Calculated properties

Q: What does HSE06 give for Pd on Al's site in wurtzite AlN in P63mc (charge +1, spin 1, about C3v symmetry, nucleus: Pd with 4 N at 2.00 to 2.05 Å, part of the defect and with the most spin) (remark: transition-metal guests' couplings missed their lab check; the orbital term is left out, and may be large)?
A: The axial ¹⁰⁵Pd hyperfine coupling b (A∥ = a + 2b) is 25.1 MHz.